Computed values

compound & symmetry & case & method & remark & result \\
\hline
interstitial N at the coincidence interface of C54 TiSi2(001) with N-terminated TiN(111) & - & one solute in every 1.38 nm², 7:19 surface cells coincident, 4.2° twist, TiN lattice strained by -3.1% and -3.6%, axes ordered from a (shortest) to c (longest) & RPBE & the same calculation in r2SCAN missed its lab check; an idealized interface, with no sites tried inside the TiN; may depend strongly on the coverage; the host has moments that may be an artifact; the conductor would break within itself first; the fracture surfaces are metastable & Rice-Wang change in the work of separation per solute atom (negative if embrittling) (solute on the TiSi2 fracture surface) -1.05 eV \\
HCN(a) → CH(a) + N(a) on Si-terminated NbSi₂(101̄2) predosed to a coverage of 3.9 Cl atoms/nm² & - & in-plane cell area 1.53 nm² & harmonic transition-state theory on RPBE//rev-vdW-DF2 & the barrier may be far too high, as the path may not begin at the reactant's lowest pose; any barrier to entering the layer is left out & log10 of the reaction probability per collision from the gas (300 °C, if the layer doesn't block it) -1.0 \\
zinc-blende gallium antimonide & - & Si_{Sb}–v_{Sb} center, charge +2, atom: Ga with 1 Si at 2.39 Å and 2 Sb at 2.64 Å, 2.4 Å from the defect & PBEsol ΔSCF on r2SCAN geometries & such values missed their lab check, which had only other elements; one k-point can split like atoms by about 0.3 eV; less sure, as charge may have moved towards the hole & core-level Ga 2p binding-energy shift (relative to the perfect crystal) 0.42 eV \\
anatase TiO2 & I41/amd & Al on Ti's site next to N on O's site, charge +1, C1 but nearly Cs symmetry & HSE06 at r2SCAN's lattice & - & bond length N-O (at the defect) 1.323 Å; mean distance from Al to 2 O neighbours (for the defect's Al) 1.778 Å \\
Sb2Te3 & - & recoiling Te atom, tetradymite structure, bonded to 6 Sb, 140-atom cell at 0 K, at r2SCAN+rVV10's lattice, kicked along [0.61 -1 0.39 -0.08], 37° from pointing at a bonded neighbour, on a line that passes 1.6 Å from the Te atom 4.0 Å ahead & r2SCAN molecular dynamics & not checked against measurements; an atom ends near the limit at which its site counts as vacant & threshold displacement energy (for a Frenkel pair, not necessarily of the struck atom) 19.7 eV \\
decomposition of (CH₃)₃CNH₂* to (CH₃)₃CNH* + H* on the (110) surface of molybdenum precovered with ethylbenzene at 1.7 molecules per square nanometer & - & 1.75 nm² cell, PhEt: ethylbenzene & r2SCAN+rVV10//rev-vdW-DF2 & the same calculation in rev-vdW-DF2 missed its lab check on clean surfaces' barriers; the barrier may be too high, as the path starts above the reactants' lowest state; the layer rearranges into a higher form than its reference, and a lower one may exist; the search may have missed a lower arrangement of the layer; any barrier to entering the layer is left out & energy of the transition state relative to the gas-phase reactant -0.28 eV \\
monoclinic HfO2 & P21/c & S on O's site next to Sn on Hf's site, charge -1, spin 1/2, on the O site with 3 Hf at a mean 2.08 Å, about C1 symmetry, nucleus: O with 3 Hf at 2.14 to 2.22 Å, 1 Sn at 2.20 Å and 1 O at 2.46 Å, 2.2 Å from the atom with the most spin & HSE & this charge is never the stable one & principal ¹⁷O hyperfine value (smallest in size) -113 MHz; principal ¹⁷O hyperfine value (middle in size) -114 MHz; principal ¹⁷O hyperfine value (largest in size) -152 MHz; core-polarization part of the isotropic ¹⁷O hyperfine coupling 8.87 MHz \\
W (tungsten) & Im3̄m, No. 229 & W-site V impurity at the edge dislocation (b = 1/2⟨111⟩), Burgers vector b = 1/2⟨111⟩, ξ = ⟨112⟩, glide on (110), linear defect density of 1 per 7.7 Å & r2SCAN on PBEsol geometries & this method missed its lab check & binding energy to the dislocation (positive if they attract) 0.46 eV \\
wurtzite AlN & P63mc & Sb on N's site, charge -1, spin 1/2, about Cs symmetry, nucleus: Sb with 4 Al at 2.36 to 2.41 Å, part of the defect, 2.41 Å from the atom with the most spin & HSE & the isotropic part lacks core polarization & isotropic ¹²¹Sb hyperfine coupling a -15.0 MHz; axial ¹²¹Sb hyperfine coupling b (A∥ = a + 2b) 0.55 MHz \\
rupture of the Ti–O linkage of TiF₃–OSi(OH)₃ (a molecular model of titanium silicate) on reaction with HCl in water & - & route starting with metal binding of the new group, in 1 M pre-associated etchant with 3 extra explicit solvent waters & r2SCAN-D4/SMD//B3LYP-D4 & this method missed its lab check; includes the metal's uptake of water; the metal may hold too few waters; forms with a further bridge, which can be much lower, were left out & Gibbs energy of the reactant complex relative to the separated reactants (25 °C) -36.1 kJ/mol; Gibbs energy of the first transition state relative to the separated reactants (Ti-Cl forms, 25 °C) -2.4 kJ/mol; Gibbs energy of the first intermediate relative to the separated reactants (with the bond whole and a new group other than water on the metal, 25 °C) -31.3 kJ/mol; Gibbs energy of the second transition state relative to the separated reactants (H transfer, 25 °C) -26.9 kJ/mol; Gibbs energy of the second intermediate relative to the separated reactants (with the bond whole and a new group other than water on the metal, 25 °C) -30.2 kJ/mol; Gibbs energy of the product complex relative to the separated reactants (25 °C) -27.6 kJ/mol \\
Ti interstitial in a-Ru₇₂B₂₈ & - & seeded in the largest open-volume sites and relaxed, site-averaged & PBEsol on r2SCAN geometries & the same calculation in r2SCAN missed its lab check; a learned potential made the glass; other atoms move most in some hops; single hops understate the barrier to diffusion & barrier of the easiest single hop 1.79 eV \\
indium gallium oxide (amorphous, 1 In per 2 Ga) & - & O atom (bonded to 2 In and 1 Ga; to 2 In and 2 Ga without the defect; 2.88 Å from the defect) at an O vacancy (charge +2; the missing O was bonded to 3 In and 1 Ga; nearest metals Ga at 2.3 Å, In at 2.3 Å, In at 2.4 Å, In at 2.7 Å and Ga at 2.9 Å) & LAK on r2SCAN geometries & such values missed their lab check; a learned potential made the glass & quadrupole coupling C_Q of ¹⁷O 2.76 MHz \\
Cu (copper) & Fm3̄m, No. 225 & Zn randomly substituted for Cu, c = 25.0/100 per lattice site & GGA-PBEsol & - & typical distance from Zn to the nearest Zn 2.59 Å; typical distance from Zn to the nearest Cu 2.52 Å; typical distance from Cu to the nearest Cu 2.52 Å \\
indium gallium oxide (amorphous, 1 In per 5 Ga) & - & Ga atom (bonded to 4 O; 3.96 Å from the defect) at interstitial H (charge -1; as H on metal; nearest metals Ga at 1.6 Å, In at 2.0 Å, In at 3.3 Å, Ga at 3.4 Å and Ga at 3.5 Å) & HSE06 on r2SCAN geometries & such values missed their lab check; a learned potential made the glass; usually not the lowest form at this charge & quadrupole coupling C_Q of ⁷¹Ga 28.6 MHz \\
reaction Rh(Me-amd)(CO)2* + O* → Rh(CO)2* + CH3NC(CH3)(O)NCH3* on Rh(111) precovered with 10.2 O per nm² & - & 1.57 nm² cell, Me-amd: N,N'-dimethylacetamidinate & harmonic transition-state theory on RPBE//rev-vdW-DF2 & the barrier may be too high, as the path starts above the reactants' lowest state; DFT didn't follow the whole path; may be too fast, as any rise to the separated fragments isn't counted & log10 of the forward rate constant in s⁻¹ (200 °C, per site at unit coverages) -34.3; log10 of the forward rate constant in s⁻¹ (300 °C, per site at unit coverages) -26.0; log10 of the forward rate constant in s⁻¹ (400 °C, per site at unit coverages) -20.2 \\
the intermediate in the aqueous cleavage of the Si-C bond of Si(CH3)(OH)2-CH3 (a cluster model of a low-k organosilicate) by F⁻ & - & 3 further explicit waters, etchant at 1 mol/L, associative path; at this point: adduct & B3LYP-D4/C-PCM & - & Si-C distance (bond to the leaving group) 1.885 Å; Si-F distance (new bond) 1.807 Å; angle between the new bond and the bond to the leaving group 93 degrees \\
(111) surface of germanium with every outermost atom terminated by a single hydrogen atom & - & etch step F2(g) → F (on a further Ge) + F (on the site's neighbour Ge and the site's own Ge), with the surface's Ge-Ge (the named bond) parted (the first reaction of F2 near the Ge-Ge back bond of (*Ge)2GeF2; once the site has reacted with 1 HF), simulation cell of 1.25 nm² & r2SCAN+rVV10 & - & change in the cell's outward dipole (with the products adsorbed, from the surface before the step) -0.17 e Å \\
α-cristobalite SiO2(101) with 4.9 single silanols per nm² & - & C atom (in a molecule with no bond to the surface; bonded to 3 H and O; one of 2 alike) of intact adsorbed SiMe2(OMe)2, coverage 0.61 per nm² & HSE06 ΔSCF on r2SCAN+rVV10 geometries & not checked against measurements & core-level C 1s binding-energy shift (relative to C bonded to 3 H and O in gaseous SiMe2(OMe)2) -0.05 eV \\
gaseous Co(CO)2(NO)(NMe3) & - & name: dicarbonyl(nitrosyl)(trimethylamine)cobalt & binary-encounter-Bethe (BEB) theory on Hartree-Fock orbitals with an ωB97M-V threshold & not checked against measurements; its ionization threshold is unsure; spin-contaminated & peak total electron-impact ionization cross section 20.2 Å²; electron energy at the peak of the ionization cross section 94 eV \\
aqueous cleavage of the Si-O bond of Si(OH)3-OAs(OH)2 (a cluster model of arsenic-doped oxide) by HF with HCl & - & 1 M pre-complexed etchant, +3 explicit H2O, associative route & LC-ωPBE-D3(BJ)/SMD//B3LYP-D4 & this method missed its lab check & Gibbs energy barrier at 25 °C (largest rise from the reactants or any minimum reached first) 46.1 kJ/mol; log10 of the Eyring rate per bond in s⁻¹ (25 °C, 1 mol/L of preassociated etchant) 4.7 \\
rock-salt magnesium oxide & - & Nb_{Mg} center, charge +2, spin 1/2, about D4h symmetry, nucleus: Nb with 6 O at 2.00 to 2.09 Å, part of the defect and with the most spin & HSE & not checked against measurements & quadrupole coupling eQVzz/h of ⁹³Nb -33.2 MHz; field-gradient asymmetry η 0.00 \\
Ga on Si's site near the interface of Si3N4 on the polar faces of GaN & - & 1.7 Å into the amorphous Si3N4 from interface 1, the Ga face, (0001), of GaN against Si3N4, at a site bonded to 4 N & TASK & one site in one model; involves a charge at which the stack's own anions bond to each other; the same calculation in HSE06 missed its lab check & effective correlation energy U (charge 0) 0.71 eV \\
a-InGaZnO₄ & - & In atom (with a share of the trapped electrons; neighbours O at 2.16, 2.18, 2.43 and 2.59 Å; nearest metal Ga at 2.75 Å; 1.73 Å from the defect) at an O vacancy with one H 4.0 Å away (charge -1; as H on metal; the missing O was bonded to 1 In, 1 Ga and 1 Zn; the metals nearest to the vacant site are Ga at 1.4 Å, In at 1.7 Å, Zn at 2.2 Å, Zn at 3.3 Å and In at 3.5 Å) & LAK ΔSCF on r2SCAN geometries & not checked against measurements; a learned potential made the glass; metals trap two of the electrons, and in HSE06 such forms are almost never as stable as charge +1; without the cell's charged background, about 0.2 eV higher per unit of positive charge & core-level In 3d binding-energy shift (relative to its element's mean in the defect-free film) -0.07 eV \\
β-Si3N4(0001) with 6.0 NH2 and 6.0 NH per nm² & - & C atom (in a molecule with no bond to the surface; bonded to 3 H and N; one of 6 alike) of intact adsorbed ZrCp(NMe2)3, coverage 0.67 per nm² & PBEsol ΔSCF on r2SCAN+rVV10 geometries & its lab check passed, but had no case like this & core-level C 1s binding energy (from the vacuum level of the adsorbate-free surface, calibrated to one measured line) 289.74 eV \\